| Crystal | Symmetry | Case | Functional | Remark | Result |
|---|---|---|---|---|---|
| SnSi5Ge6 | C2, No. 5 | +3% uniaxial strain along [010] | HSE06@PBE | doubtful: the step to a band edge, which was taken from another method's bands, may not hold here | theoretical E_g (direct) 0.895 eV |
| SrSnTi2Se6 | P4/mmm, No. 123 | at 3 GPa | PBE | doubtful | average DOS within approximately ±0.2 eV of the Fermi level 0.352 states/eV per atom |
| ordered Ta0.5Nb0.5P | Imm2, No. 44 | Imm2 order with 33% unlike pairs | SevenNet-0 (machine-learned potential) | - | cell volume per atom 16 Å³/atom |
| TiNbSi4 | F222, No. 22 | +0.75% uniaxial strain along [001] | PBEsol | - | theoretical band gap E_g 0.0 eV |